With DFT (r2SCAN), we obtain for tetragonal Cs2SrV4O12 in P4/mmm, #123 a cV(298 K) of 0.480 J/g·K. Calculations on hexagonal Ba4OCl6 in P6_3mc, #186 with r2SCAN+rVV10 yield a cV(298 K) of 0.337 J/g·K. With r2SCAN+U, we obtain for monoclinic SrAgNiF6 in P2_1/c, #14 a cV(298 K) of 0.539 J/g·K. Calculations on YMgAlS4 in Imma with DFT (r2SCAN) yield a cV(298 K) of 0.579 J/g·K. Calculations on SrSc2O4 in Cmcm with DFT (r2SCAN) yield a cV(298 K) of 0.576 J/g·K. Calculations on triclinic TeSe3O in P1, #1 with r2SCAN+rVV10 yield a cV(298 K) of 0.299 J/g·K. With DFT (r2SCAN), we obtain for tetragonal Ca2Ge7O16 in P-4b2, #117 a cV(298 K) of 0.522 J/g·K. Calculations on monoclinic Al(OH)2I·2H2O in C2/c, #15 with r2SCAN+rVV10 yield a cV(298 K) of 0.736 J/g·K.